* Si3N4 on the polar faces of Al0.25Ga0.75N, N vacancy (charge +3; 3.7 Å into the amorphous Si3N4 from the interface at the N face (000-1) of Al0.25Ga0.75N; nearest its centre are Si at 2.7 Å, N at 2.7 Å and N at 2.8 Å) in a stack: PBEsol on HSE06 geometries (remark: atoms' shifts narrowly missed their lab check; one small model of the interface; includes a wider rearrangement of the stack; atoms move off their sites; a bond of the stack has broken) initial-state Si 2p binding-energy shift caused by the defect (one atom 3.1 Å from the defect's centre) 0.90 eV, initial-state Si 2p binding-energy shift caused by the defect (one atom 3.3 Å from the defect's centre, the 3rd highest in value of 3 sorts there) 1.06 eV, initial-state Si 2p binding-energy shift caused by the defect (one atom 3.3 Å from the defect's centre, the 2nd highest in value of 3 sorts there) 1.23 eV, initial-state Si 2p binding-energy shift caused by the defect (one atom 3.3 Å from the defect's centre, the highest in value of 3 sorts there) 1.33 eV, initial-state Si 2p binding-energy shift caused by the defect (one atom 3.4 Å from the defect's centre) 0.91 eV, initial-state N 1s binding-energy shift caused by the defect (one atom 3.4 Å from the defect's centre) 0.38 eV
* nitrided Si(001)/SiO$_2$ stack, Si dangling bond (backed by three Si, a model of the Pb1 centre) with added F (charge 0; at the interface; nearest its centre are F at 0.8 Å, Si at 0.8 Å and Si at 2.7 Å) in a stack: PBEsol on HSE06 geometries (remark: atoms' shifts narrowly missed their lab check; one small model of the interface) initial-state Si 2p binding-energy shift caused by the defect (one atom 0.8 Å from the defect's centre) 0.82 eV, initial-state Si 2p binding-energy shift caused by the defect (mean over 2 atoms 2.7 Å from the defect's centre) -0.04 eV, initial-state Si 2p binding-energy shift caused by the defect (one atom 2.8 Å from the defect's centre) 0.00 eV, initial-state O 1s binding-energy shift caused by the defect (one atom 3.1 Å from the defect's centre) 0.02 eV, initial-state O 1s binding-energy shift caused by the defect (one atom 3.2 Å from the defect's centre) -0.07 eV, initial-state O 1s binding-energy shift caused by the defect (one atom 3.6 Å from the defect's centre) -0.08 eV
* 4H-SiC substrate with its polar faces covered by nitrided SiO$_2$, O vacancy (charge +2; 1.5 Å into the amorphous SiO2 from the interface at the C face (000-1) of 4H-SiC; nearest its centre are O at 1.8 Å, Si at 2.2 Å and Si at 2.2 Å) in a stack: PBEsol on HSE06 geometries (remark: atoms' shifts narrowly missed their lab check; one small model of the interface) initial-state Si 2p binding-energy shift caused by the defect (one atom 3.0 Å from the defect's centre) 1.42 eV, initial-state O 1s binding-energy shift caused by the defect (one atom 3.0 Å from the defect's centre, the lower in value of 2 sorts there) 1.72 eV, initial-state O 1s binding-energy shift caused by the defect (one atom 3.0 Å from the defect's centre, the higher in value of 2 sorts there) 1.97 eV, initial-state N 1s binding-energy shift caused by the defect (one atom 3.0 Å from the defect's centre) 1.05 eV, initial-state C 1s binding-energy shift caused by the defect (one atom 3.1 Å from the defect's centre) 1.43 eV, initial-state Si 2p binding-energy shift caused by the defect (one atom 3.2 Å from the defect's centre) 0.99 eV
* amorphous Al$_2$O$_3$ film on amorphous SiO$_2$, O vacancy with added H (charge -1; 1.4 Å into the amorphous Al2O3 from the interface; nearest its centre are H at 0.0 Å, Al at 1.7 Å and Al at 1.7 Å) in a stack: PBEsol on HSE06 geometries (remark: atoms' shifts narrowly missed their lab check; one small model of the interface; includes a wider rearrangement of the stack) initial-state Si 2p binding-energy shift caused by the defect (one atom 3.3 Å from the defect's centre) -0.23 eV, initial-state O 1s binding-energy shift caused by the defect (one atom 3.4 Å from the defect's centre) -0.84 eV, initial-state O 1s binding-energy shift caused by the defect (one atom 3.5 Å from the defect's centre) 0.05 eV
* HfO$_2$ on (001) silicon, Si dangling bond (backed by two Si and one O) with P in place of the Si (charge -2; 0.4 Å into the Si from the interface; nearest its centre are P at 0.0 Å, Si at 2.2 Å and Si at 2.2 Å) in a stack: PBEsol on HSE06 geometries (remark: atoms' shifts narrowly missed their lab check; one small model of the interface; includes a wider rearrangement of the stack) initial-state Si 2p binding-energy shift caused by the defect (one atom 3.7 Å from the defect's centre, the higher in value of 2 sorts there) -0.22 eV, initial-state O 1s binding-energy shift caused by the defect (one atom 3.7 Å from the defect's centre) -0.16 eV, initial-state Si 2p binding-energy shift caused by the defect (one atom 3.8 Å from the defect's centre) -0.16 eV, initial-state O 1s binding-energy shift caused by the defect (one atom 3.8 Å from the defect's centre) -0.23 eV, initial-state O 1s binding-energy shift caused by the defect (one atom 3.9 Å from the defect's centre, the lower in value of 2 sorts there) -0.20 eV, initial-state O 1s binding-energy shift caused by the defect (one atom 3.9 Å from the defect's centre, the higher in value of 2 sorts there) -0.07 eV
* TiN(001)/a-SiO$_2$/TiN(001) MIM structure with 1.7 added oxygen atoms per nm², H on O's site (2.0 Å into the amorphous SiO2 from the electrode's outer plane; nearest its centre are H at 0.0 Å, Si at 1.5 Å and Ti at 2.1 Å) in a stack: PBEsol on r2SCAN geometries (remark: atoms' shifts narrowly missed their lab check; one small model of the interface) initial-state Si 2p binding-energy shift caused by the defect (one atom 1.5 Å from the defect's centre) -0.30 eV, initial-state Ti 2p binding-energy shift caused by the defect (one atom 2.1 Å from the defect's centre) 0.04 eV, initial-state O 1s binding-energy shift caused by the defect (one atom 2.4 Å from the defect's centre) 0.06 eV, initial-state O 1s binding-energy shift caused by the defect (one atom 2.5 Å from the defect's centre, the lower in value of 2 sorts there) -0.26 eV, initial-state O 1s binding-energy shift caused by the defect (one atom 2.5 Å from the defect's centre, the higher in value of 2 sorts there) 0.03 eV, initial-state O 1s binding-energy shift caused by the defect (one atom 2.6 Å from the defect's centre) -0.14 eV
* SiO$_2$ with an underlying Si$_3$N$_4$ layer, O vacancy (charge 0; 0.2 Å into the amorphous SiO2 from the interface; nearest its centre are Si at 1.4 Å, Si at 1.4 Å and O at 2.1 Å) in a stack: PBEsol on HSE06 geometries (remark: atoms' shifts narrowly missed their lab check; one small model of the interface) initial-state Si 2p binding-energy shift caused by the defect (one atom 1.4 Å from the defect's centre, the lower in value of 2 sorts there) -0.51 eV, initial-state Si 2p binding-energy shift caused by the defect (one atom 1.4 Å from the defect's centre, the higher in value of 2 sorts there) -0.34 eV, initial-state O 1s binding-energy shift caused by the defect (one atom 2.1 Å from the defect's centre) 0.06 eV, initial-state O 1s binding-energy shift caused by the defect (one atom 2.4 Å from the defect's centre, the lower in value of 2 sorts there) -0.14 eV, initial-state O 1s binding-energy shift caused by the defect (one atom 2.4 Å from the defect's centre, the higher in value of 2 sorts there) -0.08 eV, initial-state N 1s binding-energy shift caused by the defect (one atom 2.6 Å from the defect's centre) 0.04 eV
* monoclinic HfO$_2$(001) slab supported on non-crystalline SiO$_2$, O vacancy (charge 0; 6.2 Å into the amorphous SiO2 from the interface; nearest its centre are Si at 1.4 Å, Si at 1.4 Å and O at 2.3 Å) in a stack: PBEsol on HSE06 geometries (remark: atoms' shifts narrowly missed their lab check; one small model of the interface) initial-state Si 2p binding-energy shift caused by the defect (one atom 3.3 Å from the defect's centre, the higher in value of 2 sorts there) -0.02 eV, initial-state O 1s binding-energy shift caused by the defect (one atom 3.5 Å from the defect's centre) 0.03 eV, initial-state Si 2p binding-energy shift caused by the defect (one atom 3.6 Å from the defect's centre) 0.00 eV, initial-state O 1s binding-energy shift caused by the defect (one atom 3.7 Å from the defect's centre) -0.02 eV, initial-state Si 2p binding-energy shift caused by the defect (one atom 3.7 Å from the defect's centre) 0.06 eV, initial-state O 1s binding-energy shift caused by the defect (one atom 3.8 Å from the defect's centre) 0.06 eV